Calculated properties

| Formula | Symmetry | Theory | Conduction-band effective mass [m_0] |
|---|---|---|---|
| Cd$_2$Ag$_4$SiGeSe$_4$Te$_4$ | C2 | DFT-HSE06 | 0.13 |